Computed values

LDA+U predicts that MnOTeZn(11$\bar{2}$0) surface (space group P3m1) (d$_{slab}$ = 5.9 Å) has a magnetization M of 1.25 μ_B/atom. optB86b-vdW+U gives the (001) surface of rutile VO2 (space group P42/mnm) (7.1 Å film) a magnetization M of 0.33 μ_B/atom. LDA predicts that Ge$_{5}$MgMn$_{6}$Sn (space group P$\bar{6}$m2) has a magnetization M of 0.91 μ_B/atom. PBEsol predicts that the (010) surface of orthorhombic CoTe2 (space group Pnnm) (6.3 Å film) (remark: doubtful) has a magnetization M of 0.27 μ_B/atom.